Computed values

Cr₂RhN in R3m, no. 160 was studied in r2SCAN meta-GGA, where its largest spin moment within a sphere equals 2.25 μB.
C₁₂H₁₂CoN₂O₆V₂ in P-1, no. 2 was studied in r2SCAN+rVV10, where its largest spin moment within a sphere equals 2.45 μB.
FeNb₄S₈ in P6₃/mmc, no. 194 was studied in r2SCAN meta-GGA, where its largest spin moment within a sphere equals 3.50 μB and its best other order less best altermagnet equals -2.7 meV per magnetic atom.
Within r2SCAN meta-GGA, V5ZnAl4 in P4/mmm is found to have a largest spin moment within a sphere of 1.66 μB.
NpTaO₄ in P2/c, no. 13 was studied in r2SCAN+U, where its largest spin moment within a sphere equals 3.42 μB.
Within r2SCAN meta-GGA, Ti₄Pd₃Au₂ in C2/m, no. 12 is found to have a largest spin moment within a sphere of 0.75 μB.
Hg2In2PaI6 in C2/m was studied in r2SCAN+rVV10, where its largest spin moment within a sphere equals 1.04 μB.
Within r2SCAN+U, BaMn(PO₄)ClF in P2₁/c, no. 14 is found to have a largest spin moment within a sphere of 3.33 μB and a best other order less best altermagnet of -4.6 meV per magnetic atom.
Within r2SCAN+rVV10, CrPSe4 in P-1 is found to have a largest spin moment within a sphere of 2.95 μB.
Within r2SCAN+U+rVV10, InCrF₃ in C2/m, no. 12 is found to have a largest spin moment within a sphere of 3.17 μB.
FeTi₂O₅ in C2/c, no. 15 was studied in r2SCAN+U, where its largest spin moment within a sphere equals 3.46 μB and its best other order less best altermagnet equals -1.2 meV per magnetic atom.
Within r2SCAN meta-GGA, FeAs in P6₃/mmc, no. 194 is found to have a largest spin moment within a sphere of 2.49 μB and a best other order less best altermagnet of -205 meV per magnetic atom. In experiments on FeAs (MnP type, Pnma), the ordered moment is 0.51 μB (for Fe, double helix).